Calculated properties

formula, space group, system, theory, remark, net magnetic moment of the simulation cell (spin only) [μ_B], maximum site-projected spin moment [μ_B]
trigonal SiC, P3m1, "N substitutional on C (N_C) (site 3 of 5), substituted fraction x = 1/20", PBEsol+D3, doubtful, 0.120, 0.012